Within r2SCAN meta-GGA, GdY15O24 (space group C2) is found to have an atomic volume of 15.0 A^3/atom.
ordered Hg0.25Cd0.75Te (space group P-43m, no. 215) was studied in r2SCAN+rVV10, where its atomic volume equals 34.6 A^3/atom.